DFT results

r²SCAN run on tetragonal Sc5Zr4Zn in P4/mmm (remark: metallic, and in good metals electrons carry most of the heat) finished: Pugh's ratio B/G = 1.86, longitudinal wave velocity = 5.08 km s⁻¹, sound velocity v_T (shear mode) = 2.84 km s⁻¹, average elastic wave velocity v_m = 3.17 km s⁻¹, Debye temperature θ_D = 333 K, theoretical minimum κ_L = 0.75 W/m-K
r²SCAN+rVV10 run on tetragonal Sn5TeSe4 in I4 finished: bandgap pressure coefficient α_P = -124 meV/GPa, theoretical band gap volume deformation potential = 4.81 eV, theoretical direct-gap volume deformation potential a_V = 4.65 eV, bulk modulus −V(∂P/∂V) = 38.8 GPa